| Formula | Case | Method | Remark | Result |
|---|---|---|---|---|
| SiO$_{2}$ on (110) silicon | Si dangling bond (backed by three Si, a centre of the Pb family) near the interface, 0.9 Å into the Si from interface 1, total charge 0, reaction: Si• + NH3 → Si-NH2 + H | DFT-r2SCAN | one path at one site in one model; the bonds that change differ from those named; the released atom ends up bonded, not free; the products have a lower arrangement; only H's modes are counted; not checked against measurements | ΔE$_{ZPE}$ (reaction, H) -0.115 eV; ZPE correction to the reaction energy (D) -0.081 eV |
| Ga dangling bond (backed by three As) with added OH near the interface of HfO2 on GaAs(110) | 0.9 Å into the GaAs from interface 2, the lower (110) face of GaAs against HfO2 | DFT-HSE06 | one site in one model; the passivant also bonds to other atoms | total spin magnetic moment (q = 0) 0.00 μ_B |
| V_O with extra F near the Al$_{2}$O$_{3}$-on-4H-SiC(0001) interface | 0.8 Å into the amorphous Al2O3 from interface 1, the Si face, (0001), of 4H-SiC against Al2O3 | TASK | one site in one model; one charge is only metastable; includes a wider rearrangement of the stack; the same calculation in HSE06 missed its lab check | +1/-1 CTL referenced to the 4H-SiC VBM 3.07 eV |
| the reaction AlClI2* → AlI2* + Cl* on Al-terminated NiAl(100) | - | r2SCAN+rVV10//rev-vdW-DF2 | the same calculation in rev-vdW-DF2 missed its lab check | energy barrier for the surface reaction from the adsorbed initial state 0.51 eV; transition-state energy relative to the gas-phase reactant -2.69 eV |